| compound | space group | case | functional | remark | calculated energy band gap [eV] |
|---|---|---|---|---|---|
| C22H4F8O2 | P-1, triclinic | - | HSE06+D3(BJ) | - | 2.8 |
| RbErS2 | R-3m, rhombohedral | under uniaxial strain of +2% in the [1-100] direction | r2SCAN0 | doubtful: the k-points may have missed a band edge, or a crossing of bands | 4.2 |